Computed values

Compound, Symmetry, Functional, Result
Hf2Cu2Zn, No. 127, r²SCAN, volume 16.4 Å³/atom
Ga2BiSb, No. 115, HSE06, computed band gap 0.00 eV
CaBe2Ge2-type NdNi2As2, -, r²SCAN, interband ε2 (3 eV) 11; interband ε2 (5 eV) 8.2
Ag2AsOF5, No. 44, r²SCAN shifted to the HSE06 gap, onset of direct absorption at 1 per μm 3.65 eV; computed onset above band gap 0.37 eV; onset of direct absorption at 10 per μm 7.15 eV; direct absorption at 589 nm 0.00 per μm; efficiency of an ideal solar cell 0.5 μm thick by direct absorption 1.0 %